Simulation summary

1. wurtzite Al0.75Sc0.25N with Ga on 8.33% of the cation sites, (0001) film at +2% biaxial strain, one quasi-random Al32Sc12Ga4N48 cell, lowest unconstrained path found for polarization reversal in 48 formula units: r²SCAN (remark: not checked against measurements) energy barrier for polarization reversal 59.7 meV per formula unit
2. ZrO2:(Y,Nb) in the polar Pca2₁ phase, on 6.25% and 6.25% of cation sites respectively, (001) film at -2% biaxial strain, one quasi-random Zr28Y2Nb2O64 cell, uniform polarization reversal through the tetragonal structure: GGA-PBEsol (remark: not checked against measurements) energy barrier for polarization reversal 33.7 meV per formula unit, ΔE between final and initial polarization states, E_final − E_initial, with dopants kept on their original sites -3.4 meV per formula unit, P_s along c (ΔP/2) 60.3 μC/cm²
3. HfO2 in the polar orthorhombic Pca2_1 structure with Ta replacing 12.5% of the cations and 3.12% of the cation sites left empty for charge compensation, stress-free, one quasi-random Hf27Ta4O64 cell, uniform polarization reversal with the polar and spacer layers swapping roles: r2SCAN+rVV10 (remark: not checked against measurements) energy barrier for polarization reversal 63.6 meV per formula unit, ΔE between final and initial polarization states, E_final − E_initial, with dopants kept on their original sites -9.2 meV per formula unit, P_s along c (ΔP/2) 54.7 μC/cm²
4. polar orthorhombic (Pca21) HfO2 with Mg on 3.12% of the cation sites and compensating vacancies on 1.56% of the O sites, (001) film at -3% biaxial strain, one quasi-random Hf31MgO63 cell, lowest unconstrained path found for polarization reversal in 32 formula units: GGA-PBEsol (remark: not checked against measurements; the path passes a structure below both polar states) energy barrier for polarization reversal 25.6 meV per formula unit
5. wurtzite-type Zn0.67Mg0.33O with beryllium substituted on 16.7% of the cation sites, stress-free, one quasi-random Zn24Mg16Be8O48 cell, uniform polarization reversal through the layered hexagonal structure: r²SCAN (remark: not checked against measurements) energy barrier for polarization reversal 104.3 meV per formula unit, ΔE between final and initial polarization states, E_final − E_initial, with dopants kept on their original sites -0.5 meV per formula unit, P_s along c (ΔP/2) 86.2 μC/cm²
6. wurtzite GaN with a Sc cation site fraction of 25% and every dopant column along c fully occupied, stress-free, Ga36Sc12N48 cell, uniform polarization reversal through the layered hexagonal structure: GGA-PBEsol (remark: not checked against measurements) energy barrier for polarization reversal 257.4 meV per formula unit, ΔE between final and initial polarization states, E_final − E_initial, with dopants kept on their original sites -0.1 meV per formula unit
7. polar orthorhombic (Pca21) Hf0.5Zr0.5O2 with Y on 6.25% of the cation sites and compensating vacancies on 1.56% of the O sites, (001) film at +2% biaxial strain, one quasi-random Hf15Zr15Y2O63 cell, lowest unconstrained path found for polarization reversal in 32 formula units: r²SCAN (remark: not checked against measurements; the path passes a structure below both polar states; may be too low; its saddle is one of uniform reversal) energy barrier for polarization reversal 7.6 meV per formula unit
8. polar orthorhombic (Pca21) ZrO2 with Sc on 6.25% of the cation sites and compensating vacancies on 1.56% of the O sites, (111) film at -1% biaxial strain, one quasi-random Zr30Sc2O63 cell, lowest unconstrained path found for polarization reversal in 32 formula units: HSE06 on r2SCAN+rVV10 geometries (remark: not checked against measurements; its saddle is one of uniform reversal) energy barrier for polarization reversal 24.8 meV per formula unit
9. polar orthorhombic (Pca21) ZrO2 with Ti on 6.25% of the cation sites, (111) film at -2% biaxial strain, one quasi-random Zr30Ti2O64 cell, uniform polarization reversal with oxygen crossing the cation planes, through Pbcm: r²SCAN (remark: not checked against measurements) energy barrier for polarization reversal 112.1 meV per formula unit, ΔE between final and initial polarization states, E_final − E_initial, with dopants kept on their original sites -4.8 meV per formula unit, P_s along c (ΔP/2) 67.4 μC/cm²
10. wurtzite AlN with In on 16.7% of the cation sites, (0001) film at 0% biaxial strain, one quasi-random Al40In8N48 cell, uniform polarization reversal through the layered hexagonal structure: r2SCAN+rVV10 (remark: not checked against measurements) energy barrier for polarization reversal 508.9 meV per formula unit, ΔE between final and initial polarization states, E_final − E_initial, with dopants kept on their original sites 0.3 meV per formula unit, P_s along c (ΔP/2) 130.4 μC/cm²
11. wurtzite-type AlN with erbium substituted on 25% of the cation sites, stress-free, one quasi-random Al36Er12N48 cell, uniform polarization reversal through the layered hexagonal structure: LDA (remark: not checked against measurements) energy barrier for polarization reversal 182.4 meV per formula unit, ΔE between final and initial polarization states, E_final − E_initial, with dopants kept on their original sites 8.9 meV per formula unit, P_s along c (ΔP/2) 114.2 μC/cm²
12. polar orthorhombic (Pca21) ZrO2 with Ba on 3.12% of the cation sites and compensating vacancies on 1.56% of the O sites, (001) film at +3% biaxial strain, one quasi-random Zr31BaO63 cell, lowest unconstrained path found for polarization reversal in 32 formula units: LDA (remark: not checked against measurements) energy barrier for polarization reversal 31.7 meV per formula unit
13. wurtzite Al0.83Sc0.17N with compensating vacancies on 2.08% of the cation sites and compensating vacancies on 2.08% of the N sites, stress-free, one quasi-random Al39Sc8N47 cell, uniform polarization reversal through the layered hexagonal structure: HSE06 on r2SCAN+rVV10 geometries (remark: not checked against measurements) energy barrier for polarization reversal 116.4 meV per formula unit
14. Ce-alloyed polar Pca2₁ ZrO2 with Ce on 12.5% of cation sites, stress-free, one quasi-random Zr28Ce4O64 cell, uniform polarization reversal with oxygen crossing the cation planes, through Pbcm: LDA (remark: not checked against measurements) energy barrier for polarization reversal 133.5 meV per formula unit, ΔE between final and initial polarization states, E_final − E_initial, with dopants kept on their original sites -0.2 meV per formula unit, P_s along c (ΔP/2) 71.6 μC/cm²
15. polar orthorhombic (Pca21) HfO2 with In on 12.5% of the cation sites and compensating vacancies on 3.12% of the O sites, stress-free, one quasi-random Hf28In4O62 cell, uniform polarization reversal through the tetragonal structure: r²SCAN (remark: not checked against measurements; the tetragonal structure is no minimum here, so the path may pass by others) energy barrier for polarization reversal 66.3 meV per formula unit, ΔE between final and initial polarization states, E_final − E_initial, with dopants kept on their original sites 32.2 meV per formula unit, P_s along c (ΔP/2) 41.1 μC/cm²
16. wurtzite-type GaN with lutetium substituted on 16.7% of the cation sites, stress-free, one quasi-random Ga40Lu8N48 cell, lowest unconstrained path found for polarization reversal in 48 formula units: GGA-PBEsol (remark: not checked against measurements) energy barrier for polarization reversal 93.4 meV per formula unit
17. wurtzite-type GaN with yttrium substituted on 8.33% of the cation sites, (0001) film at +1% biaxial strain, one quasi-random Ga44Y4N48 cell, lowest unconstrained path found for polarization reversal in 48 formula units: r²SCAN (remark: not checked against measurements) energy barrier for polarization reversal 90.6 meV per formula unit
18. polar orthorhombic (Pca21) HfO2 with Ba on 3.12% of the cation sites and compensating vacancies on 1.56% of the O sites, (111) film at -2% biaxial strain, one quasi-random Hf31BaO63 cell, lowest unconstrained path found for polarization reversal in 32 formula units: LDA (remark: not checked against measurements) energy barrier for polarization reversal 29.3 meV per formula unit
19. wurtzite Al0.75Sc0.25N co-doped with Ca (2.08% of cation sites) and Hf (2.08% of cation sites), stress-free, one quasi-random Al34Sc12HfCaN48 cell, uniform polarization reversal through the layered hexagonal structure: LDA (remark: not checked against measurements) energy barrier for polarization reversal 77.0 meV per formula unit, ΔE between final and initial polarization states, E_final − E_initial, with dopants kept on their original sites 9.5 meV per formula unit, P_s along c (ΔP/2) 113.8 μC/cm²
20. polar orthorhombic (Pca21) ZrO2 with Co on 3.12% of the cation sites and compensating vacancies on 1.56% of the O sites, stress-free, one quasi-random Zr31CoO63 cell, lowest unconstrained path found for polarization reversal in 32 formula units: LDA (remark: not checked against measurements) energy barrier for polarization reversal 23.8 meV per formula unit